Simulation summary

Formula, Symmetry, Case, Method, Result
Cu2 Ge1 O2, #15, -, MACE-MPA-0 (machine-learned potential), G_Hill 23.03 GPa; Young's modulus (Voigt–Reuss–Hill average) 60.84 GPa; isotropic Poisson ratio (VRH) 0.321; longitudinal wave velocity of the polycrystalline aggregate 3.891 km/s; transverse elastic wave velocity in the polycrystal 1.998 km/s; Debye temperature from elastic wave velocities 280.9 K
C3 Pb1 Si3 Sn1, #156, -, rev-vdW-DF2, average volume per atom 15.3 Å3/atom
Ag1 In1 O1 Te1, #156, cell parameters taken from AgInOSe, PBE+D3(BJ), DOS within ~0.2 eV of E_F 0.432 states/eV per atom
Al1 Ga1 N2, #12, cell parameters taken from ScAlN2, DFT (r2SCAN), low-frequency dielectric constant 118.0
LaYAl2O6, I-42m, -, WC, conduction-band effective mass 0.65 m₀
Ba2 O6 Sn1 Ti1, #123, -2% (001) biaxial strain, PET-OMAD-S (machine-learned potential), strain-induced change in total energy 11.24 meV atom⁻¹; average in-plane stress (σ_xx + σ_yy)/2 (tensile > 0) -7.059 GPa
Al8 Cu2 Pt1 Ru1, #21, -0.75% (001) biaxial strain, DFT (PBEsol), average volume per atom 15.0 Å3/atom
Mo2 Nb1 Ta1 W2, #38, +0.8% (100) biaxial strain, DFT (PBEsol), average volume per atom 16.3 Å3/atom
Au2 Cs1 Ge8 Rb5, #25, -2.4% (001) biaxial strain, SevenNet-l3i5+D3(BJ) (machine-learned potential), strain-induced change in total energy 3.095 meV atom⁻¹; average in-plane stress (σ_xx + σ_yy)/2 (tensile > 0) -0.674 GPa
tetrataenite (NiFe), -, "under biaxial strain of +1% in the (001) plane, other dimensions fixed", CHGNet 0.3.0 (machine-learned potential), lowest ω_opt(Γ) (< 0 if imaginary) 133.2 cm^-1
Ge1 O4 Si1, #65, -1% (100) biaxial strain, DFT (PBE), calculated min. direct gap 2.965 eV
tsumoite (BiTe), -, -, PBE+D3, single-crystal elastic constant C44 31.97 GPa; isotropic Poisson ratio (VRH) 0.232